Formula & Space group & Case & Theory & E$_{strained}$ − E$_{unstrained}$ [meV per atom] & Mean in-plane stress σ$_{∥}$ (positive = tensile) [GPa] \\
\hline
3R-MoS2 & R3m & -1.5% biaxial strain in the (0001) plane & DFT (LDA) & 7.301 & -4.729 \\